- barium metasilicate (BaSiO3) (No. 221), on the lattice of SrSiO3: DFT-HSE06 calculated minimum vertical band gap 4.605 eV, directionally averaged hole effective mass (harmonic mean) 0.654 m₀
- Ga2SeS (P2/m): PBE0 calculated minimum vertical band gap 3.166 eV
- InAlAgLiS4 (No. 82), +2.25% shear strain between [001] and [100]: DFT-HSE06 calculated minimum vertical band gap 3.066 eV, strain energy 1.025 meV/atom, shear stress component 0.660 GPa
- SrHfF6 (R-3): DFT-HSE06 calculated minimum vertical band gap 9.341 eV
- BiIn2Pd4Zr4Sb (No. 82), +0.5% biaxial strain in the (001) plane: vdW-DF2 calculated minimum vertical band gap 0.464 eV
- Rb2CaSe2O8 (R-3m), -2.25% biaxial strain in the (0001) plane: DFT-PBEsol calculated minimum vertical band gap 3.670 eV
- Nb2CaS6 (No. 12), -3% uniaxial strain along [100], other dimensions held: BLYP calculated minimum vertical band gap 0.980 eV
- SbIn3S6 (No. 11): HSEsol calculated minimum vertical band gap 2.240 eV
- titania-II (No. 60): DFT-r2SCAN calculated minimum vertical band gap 3.045 eV [experiment: TiO2 (anatase, I41/amd): smallest direct gap = 3.5 eV]
- TiCu2S2Te (No. 44): DFT-HSE06 calculated minimum vertical band gap 1.232 eV
- AsOF (No. 4): HSE06+D3(BJ) calculated minimum vertical band gap 5.520 eV, directionally averaged hole effective mass (harmonic mean) 1.658 m₀
- C2As2Te3 (Pnma): DFT-r2SCAN calculated minimum vertical band gap 0.497 eV
- UNa2F8 (No. 139), +3.6% biaxial strain in the (001) plane: PBEsol+SOC calculated minimum vertical band gap 2.774 eV
- C8H2Cl4O4 (No. 12), at 3 GPa: HSE06+D3 calculated minimum vertical band gap 4.416 eV
- In2ZrBr6 (P-31m), at 3 GPa: DFT (LDA) calculated minimum vertical band gap 1.067 eV
- Hg4Mg3Se7 (No. 160), R3m order with 43% unlike pairs: OFR2 (remark: doubtful: the gap is so narrow that the bands may be crossed or inverted) calculated minimum vertical band gap 0.104 eV